DFT results

Within r²SCAN+rVV10, a single Al adatom at a B-type step on Al(111) with Bi in every other edge site (remark: this method missed its lab check on metal adatoms; the added element's arrangement is assumed; one such structure, met by chance) is found to have an adsorption energy referenced to the free atom, for the incorporated or reconstructed state of -4.284 eV.